Calculated properties

We ran r2SCAN on orthorhombic Pb3CdTe4 [Imma, No. 74] (-2.4% equibiaxial strain in (100), other strain components zero) and found that its energy relative to the unstrained cell is 16.38 meV/atom and its mean in-plane stress, positive in tension is -3.436 GPa.

We ran MEAM (force field) on MnFe2Ni2 [P4/mmm] (-2.25% uniaxial strain along [001], other dimensions held) and found that its energy relative to the unstrained cell is 4.894 meV/atom and its uniaxial stress, positive in tension is -6.076 GPa.

We ran PBE on a sheet of WTe2 (+0.8% biaxial strain in its plane) and found that its energy relative to the unstrained cell is 1.308 meV/atom and its mean in-plane stress, positive in tension is 0.812 N/m.

We ran PBE on trigonal Cd2MgSeTe2 [P3m1, No. 156] (+2% equibiaxial strain in (0001), other strain components zero) and found that its energy relative to the unstrained cell is 6.304 meV/atom and its mean in-plane stress, positive in tension is 1.587 GPa.

We ran PET-OMat-S (machine-learned potential) on monoclinic LiPd2FeO4 [C2/m, No. 12] (+1% (010) biaxial strain) and found that its energy relative to the unstrained cell is 1.965 meV/atom and its mean in-plane stress, positive in tension is 2.801 GPa.

When orthorhombic K2AuAs [Cmcm, No. 63] (+1% (001) biaxial strain) is calculated with PBEsol, the energy relative to the unstrained cell is 0.805 meV/atom and the mean in-plane stress, positive in tension is 0.463 GPa.

When wurtzite LiBr [P63mc, No. 186] (-4.5% uniaxial deformation along [1-100], cell otherwise fixed) is calculated with PET-MAD-S 1.6 (machine-learned potential), the energy relative to the unstrained cell is 4.720 meV/atom and the uniaxial stress, positive in tension is -1.394 GPa.

When tetragonal ordered Zn2Ge0.5Si0.5O4 [I-4, No. 82] (shear strain of +3.6% between the [001] and [100] directions) is calculated with PBEsol, the energy relative to the unstrained cell is 2.913 meV/atom and the shear stress is 2.214 GPa.